First-principles data

Compound; Symmetry; Method; Calculated band gap [eV]
SrNbN2; R-3m; r2SCAN meta-GGA; 0.00
K2SnF6; P-3m1; r2SCAN meta-GGA; 6.43